| compound | functional | remark | energy of the surface-bond-breaking configuration relative to the lowest-energy intact configuration [eV] |
|---|---|---|---|
| Mo_6 on clean tetragonal W₂N(001) (β-Mo₂N structure) | DFT-PBEsol | the surface is metastable, as it has a lower form; the same calculation in r2SCAN+rVV10 missed its lab check; reactions weren't searched for, so a lower one may exist | -1.55 |